First-principles data

When orthorhombic Co2Fe4Li5As6 (Cmm2, #35) is calculated with r2SCAN meta-GGA, the formation energy is -0.42 eV/atom. When rhombohedral WSr3P4 (R3m, #160) is calculated with r2SCAN meta-GGA, the formation energy is -0.93 eV/atom. We ran r²SCAN+U on monoclinic TiCr2O6 (P21, #4) and found that its formation energy is -2.44 eV/atom. When cubic Co8Fe7Sb (Pm-3m, #221) is calculated with r2SCAN meta-GGA, the shear modulus is 103 GPa and the Young's modulus is 260 GPa. We ran r²SCAN+rVV10 on the (31-1) surface of Cd5InSb2As3 (Cc) and found that its surface energy is 0.60 J/m2. We ran DFT (PBEsol) on rhombohedral Al2Ru3MnZr6O2 (0001) (R-3m, #166) and found that its surface energy is 2.09 J/m2. We ran r²SCAN fit to orders on monoclinic Fe10Ni7O24 (C2/m, #12) (transition: Curie) and found that its Curie-Weiss temperature by the fit to orders is -1181 K. When monoclinic WCuO3 (C2/m, #12) (ISPIN = 1) is calculated with r2SCAN meta-GGA, the volume is 13.4 Å³/atom. We ran r2SCAN meta-GGA on tetragonal VTaTi2N6 (P-4m2, #115) and found that its formation energy is -1.31 eV/atom. We ran r2SCAN meta-GGA on NaY2RuO6 (P21/c) and found that its volume is 12.1 Å³/atom. When tetragonal AlBe8Fe8Si7 (I4mm, #107) is calculated with r2SCAN meta-GGA, the shear modulus is 144 GPa and the Young's modulus is 352 GPa. When monoclinic Ga6CoO (P21, #4) is calculated with r2SCAN meta-GGA, the density is 6.29 g/cm³, the energy above competing phases is 70 meV/atom, the cohesive energy is 3.54 eV/atom and the states at Fermi level is 0.28 per eV per atom. When orthorhombic CoNiO3 (Fddd, #70) is calculated with r²SCAN+U, the largest atomic moment is 1.63 μB, the magnetisation is 0.00 T and the lead of parallel spins over the best other order is -25 meV per magnetic atom. We ran r2SCAN meta-GGA on orthorhombic Sc2YNdO6 (Pmc21, #26) and found that its formation energy is -3.81 eV/atom. We ran r2SCAN meta-GGA on cubic Nb2SiO4 (Fd-3m, #227) and found that its bulk modulus is 232 GPa. When Mn3Rh3Si2B (P-62m) is calculated with r2SCAN meta-GGA, the shear modulus is 95 GPa and the Young's modulus is 241 GPa. We ran r²SCAN+rVV10 on Ti2AuZnSb3 (Cm) and found that its calculated band gap is 0.00 eV. We ran r2SCAN meta-GGA on AgNiSbXeF11 (C2/c) and found that its net magnetic moment is 0.00 μB/atom. We ran r2SCAN meta-GGA on InGaSnO5 (P2/m) and found that its bulk modulus is 157 GPa. When tetragonal BeHgSe2 (I-42d, #122) is calculated with HSE06 hybrid DFT, the calculated band gap is 1.90 eV. When monoclinic Rh7Y4Ge6 (C2/m, #12) is calculated with r2SCAN meta-GGA, the volume is 17.8 Å³/atom. When CuMgGeVO6 (P-1) is calculated with r²SCAN+U, the formation energy is -2.04 eV/atom. When PbSc2Se4 (Pnma) is calculated with r²SCAN+rVV10, the bulk modulus is 63 GPa. We ran HSE06 hybrid DFT on rock-salt BaSe and found that its calculated least direct gap is 3.07 eV. As measured, it has a smallest direct gap of 3.66 eV (NaCl structure, 2 K, at X).